Formula & Space group & Case & Functional & Remark & Result & measured \\
\hline
α-quartz GeO2 & P3121 & (0001) surface, 7.7 Å film & PBE+D3(BJ) & - & electron affinity 5.48 eV & - \\
Ca4F6O & P42/nmc & - & DFT (LDA) & - & electron effective mass 0.58 m_e & - \\
Hf2ZrS5Se & Cm & - & HSE06@PBE & - & calculated band gap 1.57 eV & - \\
BiCa2PSr & - & slab cut parallel to the (110) plane, approximately 9 Å thick, indexed in the ordered unit cell, with Sb on the outermost Bi sites & DFT-HSE06 & - & calculated smallest direct gap 1.339 eV & - \\
CoNbO4 & C2/m & - & HSEsol & - & calculated band gap 3.20 eV & - \\
tetragonal lanthanum oxychloride & - & (100) surface, 10.2 Å thick layer & DFT-PBE & doubtful: it includes the strain energy of another functional's geometry & surface energy 0.74 J/m2 & - \\
MgCdZn4O6 & P3m1 & S substituting for O (site 3 of 6), 1 in 18 & DFT (LDA) & - & calculated widest gap near the Fermi level 0.606 eV; calculated gap between filled and empty levels 0.606 eV & - \\
ordered Ba0.5Sr0.5ZrO3 & P4/mmm & - & optB88-vdW & - & volume 14.8 Å³/atom & - \\
ordered YSc0.5Ga0.5N2 & Cm & (010) surface, 8.1 Å thick layer & rev-vdW-DF2 & - & electron affinity 3.10 eV & - \\
ordered InSe0.5S0.5 & R3m & freestanding sheet, 3-layer stack & rVV10 & doubtful & ionization potential 6.07 eV & - \\
Ga2AlSb3 & Imm2 & (100) surface, 8.8 Å film & HSEsol & - & electron affinity 3.79 eV & - \\
Hf2ZrTiO8 & C222 & - & DFT-r2SCAN & doubtful: it includes the strain energy of another functional's geometry & formation energy -3.70 eV/atom & - \\
ordered Hf0.5Ti0.5TaO4 & Cmm2 & - & DFT-r2SCAN & - & density of states within about 0.4 eV of the Fermi level 0.317 states/eV per atom; spin polarisation near the Fermi level 68.17 %; largest spin moment on one atom 1.048 μB & - \\
D022 NbAl3 & I4/mmm & (100) surface, 5.8 Å film & DFT-r2SCAN & - & density of states within about 0.2 eV of the Fermi level 0.556 states/eV per atom & - \\
Ir2Si2Th & P4/nmm & B_i^0, 30-atom cell, μ_i = μ_i(pure element) & DFT-PBEsol & - & formation energy 1.48 eV & - \\
ordered Sn0.125Si0.875 & R3 & V_Sn^0, simulation box of 32 atoms & DFT-r2SCAN & doubtful: the moment doesn't fit the electron count, so bands are partly filled on this k-mesh & net spin moment of the cell 0.667 μB; largest spin moment on one atom 0.052 μB & - \\
chalcopyrite CuSe2Tl & - & (110) surface, 8.3 Å thick layer & DFT-PBEsol & - & electron affinity 4.74 eV & - \\
ordered Ta0.5Nb0.5S4 & P422 & - & DFT-r2SCAN & - & calculated band gap 0.00 eV & - \\
HfO2 & P42/nmc & La substituting for Hf, under +0.5% of biaxial strain in the (001) plane, 1 in 8 & DFT-PBEsol & - & net spin moment of the cell 0.927 μB; largest spin moment on one atom 0.077 μB & - \\
Al3AsPSb & Cm & - & DFT-PBEsol & - & volume 24.0 Å³/atom & - \\
wurtzite indium phosphide & - & (10-10) surface, 14.6 Å thick layer & DFT-PBE & - & surface energy 0.51 J/m2 & InP (F-43m): surface energy = 0.86 J/m² ((110) face, fracture surface energy) \\
InSc2 & P63/mmc & (10-10) surface, 8.6 Å thick layer & DFT-PBEsol & - & mean distance to the nearest neighbour 2.921 Å; distance between the film's outermost nuclei 7.233 Å; shortest distance between two atoms 2.824 Å & - \\
rhombohedral bismuth telluride & R-3m & freestanding sheet, 2-layer stack & r²SCAN+D3(BJ) & - & cleavage energy 0.32 J/m2 & - \\
alpha-molybdenum disilicide & I4/mmm & (001) surface, 11.8 Å thick layer & DFT-PBE & - & work function 4.47 eV & MoSi2 (I4/mmm): work function = 4.5 eV (approximate mid-value of reported values) \\